| Formula | Symmetry | Functional | Result |
|---|---|---|---|
| Ba2(OH)2BrCl | P3m1, trigonal | r2SCAN + spin-orbit coupling | valence-band spin splitting 0.00 meV; spin splitting ΔCB 0.00 meV |
| Li4TiSnO6 | C2, monoclinic | r2SCAN + spin-orbit coupling | valence-band spin splitting 4 meV; spin splitting ΔCB 0.00 meV |
| Mg30CdZnO32 | P4/mmm | r2SCAN + spin-orbit coupling | valence-band spin splitting 0.00 meV; valence-band linear Rashba/Dresselhaus spin-splitting coefficient 0.00 eV Å; spin splitting ΔCB 0.00 meV; spin-splitting coefficient α for conduction electrons 0.00 eV Å |
| HfZrO4 | P21, monoclinic | r2SCAN + spin-orbit coupling | valence-band spin splitting 0.00 meV; spin splitting ΔCB 56 meV |
| AcInTeO6 | P-31c, trigonal | r2SCAN + spin-orbit coupling | valence-band spin splitting 0.00 meV; valence-band linear Rashba/Dresselhaus spin-splitting coefficient 0.00 eV Å; spin splitting ΔCB 0.00 meV; spin-splitting coefficient α for conduction electrons 0.00 eV Å |
| C24H26Br2Si2 | P-1 | r2SCAN + spin-orbit coupling | valence-band spin splitting 0.00 meV; valence-band linear Rashba/Dresselhaus spin-splitting coefficient 0.00 eV Å; spin splitting ΔCB 0.00 meV; spin-splitting coefficient α for conduction electrons 0.00 eV Å |
| As2O2Cl6 | P21/c | r2SCAN + spin-orbit coupling | valence-band spin splitting 0.00 meV; valence-band linear Rashba/Dresselhaus spin-splitting coefficient 0.00 eV Å; spin splitting ΔCB 0.00 meV; spin-splitting coefficient α for conduction electrons 0.00 eV Å |
| In2SnO5 | Pnma, orthorhombic | r2SCAN + spin-orbit coupling | valence-band spin splitting 0.00 meV; valence-band linear Rashba/Dresselhaus spin-splitting coefficient 0.00 eV Å; spin splitting ΔCB 0.00 meV; spin-splitting coefficient α for conduction electrons 0.00 eV Å |
| P2Se | Cm, monoclinic | r2SCAN + spin-orbit coupling | valence-band spin splitting 3 meV; valence-band linear Rashba/Dresselhaus spin-splitting coefficient 0.08 eV Å; spin splitting ΔCB 25 meV |
| Y(NO3)3 | P21/c | r2SCAN + spin-orbit coupling | valence-band spin splitting 0.00 meV; valence-band linear Rashba/Dresselhaus spin-splitting coefficient 0.00 eV Å; spin splitting ΔCB 0.00 meV; spin-splitting coefficient α for conduction electrons 0.00 eV Å |
| C14H10N2O4S | P-1, triclinic | r2SCAN + spin-orbit coupling | valence-band spin splitting 0.00 meV; valence-band linear Rashba/Dresselhaus spin-splitting coefficient 0.00 eV Å; spin splitting ΔCB 0.00 meV; spin-splitting coefficient α for conduction electrons 0.00 eV Å |
| Ra2SrV2O8 | R3m, rhombohedral | r2SCAN + spin-orbit coupling | valence-band spin splitting 9 meV; spin splitting ΔCB 0.00 meV |